First-principles data

We ran PBE+D3(BJ) on the (110) surface of Li3As (space group Fm-3m) (10.8 Å film) and found that its electron affinity is 3.01 eV.